Simulation summary

DFT-r2SCAN run on scheelite-type barium molybdate (I41/a, #88) finished: self-trapping energy of the hole polaron = 0.67 eV, STH level depth = 2.07 eV
r2SCAN+rVV10 run on Mg2Cd2OF6 (Fd-3m, #227) finished: self-trapping energy of the hole polaron = 0.73 eV, STH level depth = 1.90 eV
DFT-r2SCAN run on K15Ga7Al8O28(NH2)F3 (P1, #1) finished: self-trapping energy of the hole polaron = 1.23 eV, STH level depth = 2.55 eV
r2SCAN+rVV10 run on TlIn2F7 (C2/m) finished: self-trapping energy of the hole polaron = 1.18 eV, STH level depth = 2.60 eV
DFT-r2SCAN run on Ta2SiO7 (C2/c, #15) finished: self-trapping energy of the hole polaron = 0.75 eV, STH level depth = 2.01 eV
DFT-r2SCAN run on YTa3O9 (P21/m, #11) finished: self-trapping energy of the hole polaron = 1.02 eV, STH level depth = 2.44 eV
r2SCAN+rVV10 run on ZnMoTeO6 (P21212, #18) finished: self-trapping energy of the hole polaron = 0.51 eV, STH level depth = 1.37 eV
r2SCAN+rVV10 run on S4O11 (P1) finished: self-trapping energy of the hole polaron = 0.88 eV, STH level depth = 1.84 eV
r2SCAN+rVV10 run on Cs2Ta(O2)F5 (P1, #1) finished: self-trapping energy of the hole polaron = 1.44 eV, STH level depth = 3.08 eV
r2SCAN+rVV10 run on CsHS4 (P1) finished: self-trapping energy of the hole polaron = 0.26 eV, STH level depth = 1.36 eV
DFT-r2SCAN run on LaTa3O9 (P21/m, #11) finished: self-trapping energy of the hole polaron = 1.03 eV, STH level depth = 2.42 eV
DFT-r2SCAN run on barium zinc tantalate (P-3m1, #164) finished: self-trapping energy of the hole polaron = 0.55 eV, STH level depth = 1.79 eV
DFT-r2SCAN run on tetracalcium trialuminate (I-43m, #217) finished: self-trapping energy of the hole polaron = 1.03 eV, STH level depth = 2.13 eV
r2SCAN+rVV10 run on Li2Sr2IF5 (P4/nmm, #129) finished: self-trapping energy of the hole polaron = 0.53 eV, STH level depth = 1.53 eV, activation energy for hole hopping = 0.00 eV
DFT-r2SCAN run on Li5Ag3Be4F16·4H2O (P1, #1) finished: self-trapping energy of the hole polaron = 1.79 eV, STH level depth = 3.69 eV
DFT-r2SCAN run on orthorhombic bismuth metasilicate (Cmc21, #36) finished: self-trapping energy of the hole polaron = 0.34 eV, STH level depth = 1.19 eV
DFT-r2SCAN run on K23Tl(CN2)12 (Cm, #8) finished: self-trapping energy of the hole polaron = 0.54 eV, STH level depth = 1.36 eV
DFT-r2SCAN run on Cs6K3Al3H4F14 (Immm, #71) finished: self-trapping energy of the hole polaron = 0.92 eV, STH level depth = 2.86 eV
DFT-r2SCAN run on aluminum molybdate (R-3c, #167) finished: self-trapping energy of the hole polaron = 0.44 eV, STH level depth = 1.30 eV
r2SCAN+rVV10 run on alpha-ZnC2O4·2H2O finished: self-trapping energy of the hole polaron = 0.86 eV, STH level depth = 3.08 eV
DFT-r2SCAN run on scheelite-type PWO finished: self-trapping energy of the hole polaron = 0.21 eV, STH level depth = 1.24 eV
DFT-r2SCAN run on Ta2O5 (Fm-3m) finished: self-trapping energy of the hole polaron = 1.05 eV, STH level depth = 2.41 eV
DFT-r2SCAN run on BaSi(BO3)2 (R-3c, #167) finished: self-trapping energy of the hole polaron = 0.77 eV, STH level depth = 2.08 eV
DFT-r2SCAN run on Li2BaGeS4 (I-42m, #121) (remark: no self-trapped carrier was found) finished: self-trapping energy of the hole polaron = 0.00 eV
DFT-r2SCAN run on zinc metaborate (I-4, #82) finished: self-trapping energy of the hole polaron = 0.75 eV, STH level depth = 2.28 eV
r2SCAN+rVV10 run on Rb2Mg2BrCl5 (P4/mmm) finished: self-trapping energy of the hole polaron = 0.25 eV, STH level depth = 1.19 eV
r2SCAN+rVV10 run on Zn9O8F2 (P-4m2, #115) (remark: no self-trapped carrier was found) finished: self-trapping energy of the hole polaron = 0.00 eV
DFT-r2SCAN run on cesium hexafluoroantimonate (R-3, #148) finished: self-trapping energy of the hole polaron = 1.60 eV, STH level depth = 4.32 eV
DFT-r2SCAN run on CaPbW2O8 (I-4, #82) finished: self-trapping energy of the hole polaron = 0.33 eV, STH level depth = 1.10 eV
DFT-r2SCAN run on Ho3Sb5O12 (I-43m) finished: self-trapping energy of the hole polaron = 0.72 eV, STH level depth = 1.76 eV
DFT-r2SCAN run on Zn2(NH2)F3 (Pmn21, #31) finished: self-trapping energy of the hole polaron = 1.04 eV, STH level depth = 2.32 eV
r2SCAN+rVV10 run on Li2MgBr4 (I4/mmm, #139) finished: self-trapping energy of the hole polaron = 0.47 eV, STH level depth = 1.69 eV, activation energy for hole hopping = 0.05 eV